Simulation summary

When Sc₂HfN₃ (space group P3̄m1, trigonal) is calculated with r²SCAN+rVV10, the formation energy is -2.2 eV atom⁻¹.

We ran r²SCAN+U on rhombohedral BiFeO3 (space group R3c) and found that its formation energy is -1.5 eV atom⁻¹.

When Li₃CeBi₂ (space group P3̄m1, trigonal) is calculated with r²SCAN+rVV10, the maximum local magnetic moment is 1.08 μB, the magnetic polarization J is 0.00 T and the energy change from FM to the most stable non-FM ordering is -4 meV per magnetic atom.

When a H interstitial in ordered PbZr₀.₆₂₅Ti₀.₃₇₅O₃ (space group Pm, monoclinic) is calculated with the study of a defect in HSE06 (in r²SCAN's lattice), the E_A − E_VBM of the defect (HSE06) is 3.08 eV, the HSE06 trap depth of the deepest defect level, relative to the nearest band edge is 0.63 eV, the HSE06 donor ionisation energy of interstitial hydrogen (level below E_C) is 0.63 eV and the HSE06 formation energy of H_i⁺ at the VBM (H₂ gas reference) is -1.51 eV.

We ran DFT (r2SCAN) on CdAu2F8 (space group P4/mcc) and found that its calculated density is 6.40 g/cm³, its formation energy ΔE_cp relative to the most competing phases is -64 meV atom⁻¹ and its E_coh is 2.94 eV atom⁻¹.

When Dy3ZrN4 (space group Cmmm) is calculated with r²SCAN+rVV10 (remark: 100% if the elements aren't told apart), the area fraction of the dominant facet family in the Wulff shape is 67 %.

We ran r²SCAN+rVV10 on Ag₂ZnSiTe₂Se₂ (space group C2, monoclinic) and found that its calculated density is 5.68 g/cm³, its formation energy ΔE_cp relative to the most competing phases is 73 meV atom⁻¹ and its E_coh is 3.19 eV atom⁻¹.

We ran the study of adsorption in BEEF-vdW (on RPBE's structures) on the (111) surface of Nb3Cr3C (space group Fd-3m) and found that its BEEF-vdW error estimate for E_ads(H) is 0.05 eV, its BEEF-vdW error estimate for E_ads(N) is 0.24 eV and its spread of the difference between the H* and N* binding energies across the BEEF-vdW ensemble is 0.24 eV.

We ran DFT (r2SCAN) on CrB-type YCo (space group Cmcm) and found that its V/N is 21 Å^3/atom.

We ran DFT-PBEsol on a (111)-oriented surface of Na₃Ir₄Ge₄ (space group I4̄3m, cubic) and found that its surface energy γ is 1.3 J m⁻².

When Nb6FeRh (space group Pm-3) is calculated with r²SCAN+rVV10, the compression modulus is 197 GPa.

We ran DFT (r2SCAN) on ScTaN2 (space group R-3m) and found that its formation energy is -1.7 eV atom⁻¹.